Computed values

crystal  symmetry  functional  remark  formation energy referenced to the Pm-3m phases of PdCu and ZnCu [meV atom⁻¹]
ZnPdCu2  P4/mmm  r2SCAN+SOC  doubtful: the cell and its end members may not have kept one structure  -156.8